Calculated properties

When a substitutional B atom neighboring a substitutional N atom in diamond cubic Si in #227 (charge -1, spin 1/2, about C3v symmetry, nucleus: Si with 1 B at 2.01 Å and 3 Si at 2.36 to 2.38 Å, 2.01 Å from the atom with the most spin, mean of 3 alike) is calculated with DD-PBE0 on HSE06 geometries (remark: sensitive to the k-mesh; the isotropic part lacks core polarization), the A_iso(²⁹Si) is 20.7 MHz and the axial spin-dipolar term b of the ²⁹Si A-tensor (A∥ = a_iso + 2b) is 0.42 MHz.
We ran DD-PBE0 on HSE06 geometries on a vacancy of Si in 4H-SiC in P63mc (4H polytype, charge -1, spin 3/2, on the hexagonal site of Si, about C3v symmetry, nucleus: Si with 4 C at 1.88 to 1.89 Å, 4.74 Å from the atom with the most spin, mean of 3 alike) (remark: the isotropic part lacks core polarization) and found that its A_iso(²⁹Si) is 0.56 MHz and its axial spin-dipolar term b of the ²⁹Si A-tensor (A∥ = a_iso + 2b) is -0.06 MHz.